Computed values

hexagonal tungsten bronze ferric fluoride was studied in r2SCAN+U, where its calculated Eg equals 3.8 eV.
Within HSE06, NbI3Br (Cmc21) is found to have a calculated Eg of 1.3 eV.